Simulation summary

Q: What does r²SCAN+rVV10 give for hexagonal Rb₃Sb?
A: The mean atomic volume is 47.9 Å³ per atom.